First-principles data

## indium zinc oxide (amorphous, 5 In per 1 Zn), O atom (neighbours In at 2.11 Å (which has 6 O), Zn at 2.14 Å (5 O), In at 2.15 Å (5 O), In at 2.20 Å (6 O)), quenched structure 4, no defects, broadening of 1 eV, energy axis shifted so the ZnO peak matches experiment
r2SCAN with a full core hole results
remark: not checked against measurements; a learned potential made the glass
σ<sub>peak</sub> (O K-edge absorption, 1st of 2 peaks): 1.05 Mb
O K-edge XAS peak cross-section (peak 2 of 2): 0.79 Mb

## gallium zinc oxide (amorphous, 1 Ga per 1 Zn), 13 O atoms (those within 4 Å of the defect) at an O vacancy (charge 0; the missing O was bonded to 2 Ga and 1 Zn; nearest metals Ga at 1.4 Å, Zn at 1.9 Å, Ga at 2.0 Å, Ga at 3.3 Å and Ga at 3.4 Å)
r²SCAN results
remark: not checked against measurements; a learned potential made the glass
mean O 1s ΔBE (initial state, same atoms, defective minus defect-free): -0.08 eV

## wurtzite AlN (space group P63mc), Y on Al's site next to interstitial N, charge +1, spin 1, about C1 symmetry, nucleus: N with 1 N at 1.25 Å, 2 Al at 1.81 to 2.30 Å and 1 Y at 2.31 Å, part of the defect and with the most spin
r2SCAN on HSE06 geometries results
remark: in a test radical the isotropic part was over 25% off the all-electron value
¹⁴N isotropic hyperfine coupling constant: 25.8 MHz
axial part b of the ¹⁴N hyperfine interaction (A∥ = a<sub>iso</sub> + 2b): -13.0 MHz

## monoclinic HfO<sub>2</sub>, Si<sub>Hf</sub>-N<sub>i</sub> complex, defect charge +2, electron spin 1/2, point symmetry ~C1
PBEsol on HSE06 geometries results
net spin magnetization summed over all Hf sites: 0.04 electrons
net spin magnetization summed over all N sites: 0.52 electrons
net spin magnetization summed over all O sites: 0.43 electrons
net spin magnetization summed over all Si sites: 0.01 electrons